First-principles data

crystal	space group	system	method	result
α-Sr2VO4	I4/mmm	(001) surface, film 18.8 angstroms in thickness	PBEsol	magnetic moment per atom 0.11 Bohr magnetons per atom
Mg3Zn3Al4N8	C2	-	r²SCAN	average distance between Mg and its 6 nearest neighbours 2.359 angstrom; average distance between Zn and its 6 nearest neighbours 2.271 angstrom